Simulation summary

Sb8Se3(01-15) (space group #166) was studied in r²SCAN+D4, where its work function equals 4.34 eV.
Within r²SCAN, B2 ZnRh is found to have a bulk modulus of 196 GPa.
GaYBa2Te5 (space group #36) was studied in r²SCAN+rVV10, where its lattice thermal conductivity along a at 300 K by the Boltzmann equation in r2SCAN equals 2.59 W/(m K), its lattice thermal conductivity along b at 300 K by the Boltzmann equation in r2SCAN equals 0.64 W/(m K), its lattice thermal conductivity along c at 300 K by the Boltzmann equation in r2SCAN equals 0.93 W/(m K), its free path beyond which half of the heat is carried at 300 K by the Boltzmann equation in r2SCAN equals 22.5 nm, its mean lattice thermal conductivity with one isotope of each element at 300 K by the Boltzmann equation in r2SCAN equals 1.40 W/(m K) and its share of the heat-carrying phonons' scattering that is by four-phonon collisions at 300 K by the Boltzmann equation in r2SCAN equals 7.9 %.
imiterite (HgAg2S2) was studied in HSE, where its calculated band gap equals 1.44 eV.
Within GGA-PBEsol, GaZn2NaTe4 (space group #121) (temperature: 300) is found to have a lattice thermal conductivity in its best direction at 300 K by the Boltzmann equation in PBEsol of 1.30 W/(m K), a mean lattice thermal conductivity with one isotope of each element at 300 K by the Boltzmann equation in PBEsol of 1.19 W/(m K), a share of the heat-carrying phonons' scattering that is by four-phonon collisions at 300 K by the Boltzmann equation in PBEsol of 23.0 %, a free path beyond which half of the heat is carried at 300 K by the Boltzmann equation in PBEsol of 8.3 nm, a lattice thermal conductivity along a at 300 K by the Boltzmann equation in PBEsol of 1.30 W/(m K) and a lattice thermal conductivity along b at 300 K by the Boltzmann equation in PBEsol of 1.30 W/(m K).
Within r²SCAN, Sc4Bi3Se (space group Cmmm) is found to have a width of the hyperbolic range of photon energy of 0.00 eV, a chroma C* of 2, a lightness L* of 71, a redness a* of 0.00, a yellowness b* of -2 and a least plasma energy over polarisations of 3.10 eV.
Au2GeO3(010) (space group #36) was studied in r²SCAN, where its surface energy equals 0.57 J/m².
GaZn2CuS4 (space group #82) was studied in HSE, where its formation energy equals -0.85 eV per atom.